DFT results

At the r2SCANh level, cubic PbZrO3 (Pm-3m) shows a theoretical smallest direct gap of 3.512 eV.
At the DFT-PBEsol level, SnZrTi2O8 (Pmm2) shows a longest distance from Sn to its first shell of neighbours of 2.010 Å.
According to r2SCAN+rVV10, Mn3Ni2Si (Fd-3m) (+1.5% isotropic strain within the (001) plane) has a density of states within about 0.4 eV of the Fermi level of 0.369 states/eV per atom, a spin polarisation near the Fermi level of 7.71 % and a largest spin moment on one atom of 3.639 μB.
According to DFT-PBE, a nanosheet of SnBiSbTe4 (biaxial in-plane strain ε = +1%) has a theoretical band gap of 0.63 eV.
According to AM05, TaPO (P2_1/c) has a volume of 13.9 Å³ per atom.
At the MACE-MPA-0 (machine-learned potential) level, HfTiN (Cmmm) (-2.4% uniaxial strain along [010]) shows an energy relative to the unstrained cell of 7.634 meV/atom and a uniaxial stress, positive in tension of -7.573 GPa.
At the DFT-PBEsol level, MgRuO3 (R-3) (with the lattice vectors of MgFeO3) shows a density of states within about 0.2 eV of the Fermi level of 0.764 states/eV per atom, a spin polarisation near the Fermi level of 9.11 % and a largest spin moment on one atom of 0.230 μB.
According to DFT-PBEsol, a nanosheet of WS2 has an ionization potential of 5.70 eV.